r2SCAN+rVV10 gives Ge(100)-(2×1), with one Cl on each dimer atom, after replacing 6.3 Cl per nm² by F (1.28 nm² cell) (remark: from a provisional projection) a mean F-Ge ICOHP for added F bonded to 1 Ge of -7.13 eV and an average F–Ge ICOBI of added F atoms coordinated to 1 Ge of 0.70.